Simulation summary

## Zr2HfN4 (#63)
r2SCAN shifted to the HSE06 gap results
refractive index in the long-wavelength limit: 3.16
optical dielectric constant: 9.96
n at 589 nm: 3.33
static electronic birefringence: 0.398
birefringence at 589 nm: 0.523
photon energy hν at the 1 per micron onset of direct absorption: 1.52 eV

## ordered AuBSe0.5S1.5 (#5)
r2SCAN shifted to the HSE06 gap results
refractive index in the long-wavelength limit: 2.97
optical dielectric constant: 8.83
n at 589 nm: 3.25
static electronic birefringence: 0.281
birefringence at 589 nm: 0.386
photon energy hν at the 1 per micron onset of direct absorption: 2.77 eV

## Cr3NiNa3S8 (#166)
r2SCAN shifted to the HSE06 gap results
refractive index in the long-wavelength limit: 2.93
optical dielectric constant: 8.57
n at 589 nm: 2.82
static electronic birefringence: 0.598
birefringence at 589 nm: 0.472
photon energy hν at the 1 per micron onset of direct absorption: 1.21 eV

## Ag2LaF11 (#72)
r2SCAN shifted to the HSE06 gap results
refractive index in the long-wavelength limit: 1.84
optical dielectric constant: 3.40
n at 589 nm: 2.01
static electronic birefringence: 0.277
birefringence at 589 nm: 0.375
photon energy hν at the 1 per micron onset of direct absorption: 2.16 eV